Simulation summary

Within LAK, In4GaAlAs6 [Cm] is found to have a calculated band gap Eg of 0.6 eV. The (010) surface of Al5InN6 [C2/m] (13.3 Å film) was studied in DFT-r2SCAN (remark: doubtful: it includes the strain energy of another functional's geometry), where its surface energy γ equals 3.5 J/m². Within PBE+D3, a (0001)-oriented A-type lanthanum(III) oxide surface (18.1 Å film) is found to have an ionisation energy of 5.5 eV. Ge substituting for In (site 1 of 5) in In5GaP6 [Pm] (1 in 10) was studied in DFT (LDA), where its lattice constant a equals 7.038 Å, its b equals 4.066 Å, its lattice constant c equals 9.891 Å, its average of the 4 shortest interatomic distances from the doping site equals 2.389 Å and its volumetric strain based on volume per atom equals -0.810 %.